DFT results

Task: estimate the B3LYP result for rock-salt SmTe (4f electrons in the valence).
Answer: spin moment of Sm 5.94 μB

Q: What does SCAN give for α-Sm [R-3m, #166] (remark: 4f moments left out)?
A: The spin moment of Sm is 0.00 μB.
In experiments on Sm (R-3m), the ordered moment is 0.1 μB (rhombohedral, for Sm).

Q: What does PBE0 give for NaCl-type SmS (4f electrons in the valence)?
A: The spin moment of Sm is 5.87 μB.